Calculated properties

Compound & Space group & Case & Theory & Remark & Result \\
\hline
InSn$_3$Se$_4$ & P4/mmm & - & HSE03 & - & computed electronic band gap 0.00 eV \\
RuK$_2$Cl$_4$Br$_2$ & I4/mmm, No. 139 & - & r2SCAN+D3(BJ)-ATM & - & formation energy per atom -1.46 eV atom⁻¹ \\
BeSb2 & C2/c & - & PBEsol & - & bulk modulus B 56 GPa \\
La2PdZn & P21/m & (110) surface, 10.6 Å film & rev-vdW-DF2 & - & computed electronic band gap 0.00 eV \\
MnZnFe$_4$O$_8$ & F-43m & - & HISS & - & largest local spin magnetic moment μ$_{spin}$ 4.111 μ_B \\
MgCu$_2$Zn$_4$ & I4/mmm & - & r2SCAN & - & a 6.363 Å; lattice constant c 4.909 Å; volumetric mass density 6.900 g/cm^3; ⟨d$_{NN}$⟩ 2.515 Å; shortest nearest-neighbor distance 2.455 Å \\
LaYFe2CGe2 & Cm & neutral C vacancy, 28-atom cell & r2SCAN & doubtful & electronic density of states near the Fermi level (within about 0.4 eV) 0.510 states/eV per atom; spin polarization near the Fermi level -10.72 %; total magnetic moment per cell 5.406 μ_B; largest local spin magnetic moment μ$_{spin}$ 2.924 μ_B \\
La$_2$Pt$_4$AlSi$_3$ & C222 & Ge$_{Si}$ (4-fold site), substituted fraction x = 1/9 & r2SCAN+rVV10 & doubtful: it includes the strain energy of another functional's geometry & ΔE$_{sub}$ 0.24 eV \\